We ran GGA-PBEsol on Rh1 Ti2 V3 (R-3m) and found that its compression modulus is 188 GPa.